When [Hf(C6H5O3)(OH)3(H2O)] in aqueous solution (distorted octahedral, singlet, ligand bound by 1 carbonyl O and 1 phenolic O; ligand, in any protonation state: maltolate) is calculated with B3LYP-D4/C-PCM with no outer waters, the bond length from Hf to the ligand's phenolic O is 2.141 Å, the bond length from Hf to the ligand's carbonyl O is 2.257 Å, the shortest bond length from Hf to hydroxide is 2.013 Å, the longest bond length from Hf to hydroxide is 2.026 Å and the bond length from Hf to water is 2.358 Å.